First-principles data

With r²SCAN, we obtain for MgAl₂ (I4₁/amd) an enthalpy of formation of 0.02 eV/atom.

With r²SCAN, we obtain for Mg14InBi (P-6m2) a crystallographic density Dx of 3.01 g cm⁻³, a ΔE vs. competing phases of 39 meV atom⁻¹, a cohesive energy of the solid of 1.83 eV/atom and a N(EF) of 0.35 per eV per atom.

Calculations on LiCuIn₂S₄ (I4̄) with r2SCAN+rVV10 yield a G of 22 GPa and a tensile modulus of 58 GPa.

Calculations on the Mn₄Co₅Ga (001) surface (P4/mmm) with r²SCAN yield a work function φ of 4.40 eV.

With HSE06, we obtain for PtGeSe (Pca2₁) an enthalpy of formation of -0.67 eV/atom.

Calculations on K₂SnAs₂Se₆ (P3̄) with r2SCAN+rVV10 yield a G of 15 GPa and a tensile modulus of 38 GPa.

Calculations on Sr₄CoSbO₈ (Cmmm) with r²SCAN yield a crystallographic density Dx of 5.55 g cm⁻³, a ΔE vs. competing phases of 6 meV atom⁻¹ and a cohesive energy of the solid of 5.14 eV/atom.

With r²SCAN, we obtain for Na₃BiZn₂O₆ (C2/m) a volume per atom of 11.6 Å³/atom.

Calculations on the RbMgI₃ (112̄1) surface (P6₃/mmc) with r2SCAN+rVV10 yield a γ_surf of 0.21 J m-2.

Calculations on Tl₂SnSb₂Se₆ (P3̄1m) with PBEsol yield an enthalpy of formation of -0.30 eV/atom.

Calculations on Hg₂CdTe₂S (Cmc2₁) with r2SCAN+rVV10 yield an enthalpy of formation of -0.31 eV/atom.

Calculations on LaZnTl (P6₃/mmc) with r²SCAN yield an enthalpy of formation of -0.44 eV/atom.